First-principles data

Formula & Space group & System & Functional & Remark & Surface formation energy [J/m²] \\
\hline
Y2C3Te & C2/m, No. 12 & (20-3) slab & r²SCAN+rVV10 & perhaps lowered by a distortion & 0.68 \\
LiThCu4 & P63mc, No. 186 & (10-10) slab & r²SCAN & - & 1.31 \\